First-principles data

layered perovskite Ca2Nb2O7 (P21, No. 4)
functional: r²SCAN
main Raman peak position: 75 1/cm
percent area of the most intense Raman band: 9
absolute Raman scattering efficiency of the strongest line: 200 ×10⁻⁹ per cm per sr
total Raman scattering efficiency: 2100 ×10⁻⁹ per cm per sr
average electronic permittivity εel: 4.47

BaGa(BO3)F2 (P63/m, No. 176)
functional: r²SCAN
main Raman peak position: 480 1/cm
percent area of the most intense Raman band: 61
absolute Raman scattering efficiency of the strongest line: 72 ×10⁻⁹ per cm per sr
total Raman scattering efficiency: 120 ×10⁻⁹ per cm per sr
average electronic permittivity εel: 2.83

ordered AgGe0.5Si0.5S2 (Pmn21, No. 31)
functional: r²SCAN
main Raman peak position: 68 1/cm
percent area of the most intense Raman band: 23
absolute Raman scattering efficiency of the strongest line: 3100 ×10⁻⁹ per cm per sr
total Raman scattering efficiency: 13000 ×10⁻⁹ per cm per sr
average electronic permittivity εel: 7.30

Cu2MgSiSe4 (Pmn21)
functional: r²SCAN
main Raman peak position: 216 1/cm
percent area of the most intense Raman band: 46
absolute Raman scattering efficiency of the strongest line: 3500 ×10⁻⁹ per cm per sr
total Raman scattering efficiency: 7500 ×10⁻⁹ per cm per sr
average electronic permittivity εel: 7.04

SbO(AsO4) (P212121, No. 19)
functional: r²SCAN
main Raman peak position: 499 1/cm
percent area of the most intense Raman band: 28
absolute Raman scattering efficiency of the strongest line: 150 ×10⁻⁹ per cm per sr
total Raman scattering efficiency: 540 ×10⁻⁹ per cm per sr
average electronic permittivity εel: 3.13

C6H6CaCl2N2O (Pc, No. 7)
functional: r2SCAN+rVV10 and r2SCAN
main Raman peak position: 73 1/cm
percent area of the most intense Raman band: 13
absolute Raman scattering efficiency of the strongest line: 110 ×10⁻⁹ per cm per sr
total Raman scattering efficiency: 800 ×10⁻⁹ per cm per sr
average electronic permittivity εel: 2.65

CaSbF5 (Cc, No. 9)
functional: r²SCAN
main Raman peak position: 427 1/cm
percent area of the most intense Raman band: 11
absolute Raman scattering efficiency of the strongest line: 11 ×10⁻⁹ per cm per sr
total Raman scattering efficiency: 97 ×10⁻⁹ per cm per sr
average electronic permittivity εel: 2.34

niocalite (Ca7NbSi4O17F)
functional: r²SCAN
main Raman peak position: 761 1/cm
percent area of the most intense Raman band: 20
absolute Raman scattering efficiency of the strongest line: 48 ×10⁻⁹ per cm per sr
total Raman scattering efficiency: 240 ×10⁻⁹ per cm per sr
average electronic permittivity εel: 2.99

CdV2O6 (C2/m, No. 12)
functional: r²SCAN
main Raman peak position: 984 1/cm
percent area of the most intense Raman band: 21
absolute Raman scattering efficiency of the strongest line: 760 ×10⁻⁹ per cm per sr
total Raman scattering efficiency: 3500 ×10⁻⁹ per cm per sr
average electronic permittivity εel: 4.34

NiO2 (P63mc, No. 186)
functional: r2SCAN+U+rVV10 and r2SCAN+U and r2SCAN
main Raman peak position: 604 1/cm
percent area of the most intense Raman band: 54
absolute Raman scattering efficiency of the strongest line: 3700 ×10⁻⁹ per cm per sr
total Raman scattering efficiency: 6800 ×10⁻⁹ per cm per sr
average electronic permittivity εel: 9.70

Sr6ZrO8 (Fm-3m, No. 225)
functional: r²SCAN
main Raman peak position: 324 1/cm
percent area of the most intense Raman band: 57
absolute Raman scattering efficiency of the strongest line: 20 ×10⁻⁹ per cm per sr
total Raman scattering efficiency: 34 ×10⁻⁹ per cm per sr
average electronic permittivity εel: 3.39

Ta2Mo2O11 (R-3m)
functional: r2SCAN+rVV10 and r2SCAN
main Raman peak position: 766 1/cm
percent area of the most intense Raman band: 31
absolute Raman scattering efficiency of the strongest line: 630 ×10⁻⁹ per cm per sr
total Raman scattering efficiency: 2000 ×10⁻⁹ per cm per sr
average electronic permittivity εel: 4.20

BaV2F12 (C2, No. 5)
functional: r2SCAN+rVV10 and r2SCAN
main Raman peak position: 661 1/cm
percent area of the most intense Raman band: 19
absolute Raman scattering efficiency of the strongest line: 69 ×10⁻⁹ per cm per sr
total Raman scattering efficiency: 360 ×10⁻⁹ per cm per sr
average electronic permittivity εel: 2.50

Cd4BeSe5 (I-4, No. 82)
functional: r2SCAN+rVV10 and r2SCAN
main Raman peak position: 77 1/cm
percent area of the most intense Raman band: 29
absolute Raman scattering efficiency of the strongest line: 640 ×10⁻⁹ per cm per sr
total Raman scattering efficiency: 2200 ×10⁻⁹ per cm per sr
average electronic permittivity εel: 6.37

Sr4SnS5 (I4, No. 79)
functional: r2SCAN+rVV10 and r2SCAN
main Raman peak position: 185 1/cm
percent area of the most intense Raman band: 56
absolute Raman scattering efficiency of the strongest line: 3900 ×10⁻⁹ per cm per sr
total Raman scattering efficiency: 6800 ×10⁻⁹ per cm per sr
average electronic permittivity εel: 5.42

4H-SiC
functional: r²SCAN
main Raman peak position: 786 1/cm
percent area of the most intense Raman band: 36
absolute Raman scattering efficiency of the strongest line: 58 ×10⁻⁹ per cm per sr
total Raman scattering efficiency: 160 ×10⁻⁹ per cm per sr
average electronic permittivity εel: 6.62
measured: electronic permittivity 6.56 (4H, in the basal plane)